Calculated properties

Compound & Space group & Method & Remark & Largest atomic moment [μB] & Magnetisation [T] & Size of the spin polarisation at Fermi level [%] & Lead of parallel spins over the best other order [meV per magnetic atom] \\
\hline
In3Sc2 & P4/m & DFT-r2SCAN & the magnetic order is undecided & 0.11 & 0.03 & 14 & 1 \\